DFT results

SnAsSe (Pnna, #52), keeping the GeAsSe lattice by r2SCAN+rVV10 (remark: doubtful) → effective mass of electrons 0.33 m₀
In2Al4PSb5 (Cm, #8) by DFT (r2SCAN) → effective mass of electrons 0.10 m₀
BaCdAsF (P4/nmm, #129), ε_[001] = +0.75%, uniaxial by DFT (r2SCAN) → effective mass of electrons 0.26 m₀
ordered Mg0.5Hg0.5S (P3m1, #156) by DFT (LDA) → effective mass of electrons 0.11 m₀
Sc5InGaN7 (R3m, #160) by DFT-PBEsol (remark: doubtful: the gap is so narrow that the bands may be inverted) → effective mass of electrons 0.29 m₀
HfPtO4 (Cmmm, #65), Cmmm symmetry prior to relaxation by MS-PBEl (remark: doubtful) → effective mass of electrons 0.38 m₀
AgSc2AsSe2 (I-4m2) by DFT (r2SCAN) → effective mass of electrons 1.15 m₀
Cs2InH5 (P4/mmm, #123) by DFT-PBEsol → effective mass of electrons 0.39 m₀
Pb2SeTe, sheet by rMS-RPBEl (remark: doubtful) → effective mass of electrons 0.16 m₀
CuCd2GaS4 (Pmn2_1, #31) by DFT-PBEsol → effective mass of electrons 0.11 m₀
Sr2HfPtO6 (C2/m, #12), under 10 GPa by DFT-PBEsol (remark: doubtful) → effective mass of electrons 0.48 m₀
C8H18N2O4 (C2/m, #12), under 2 GPa by rVV10 → effective mass of electrons 2.11 m₀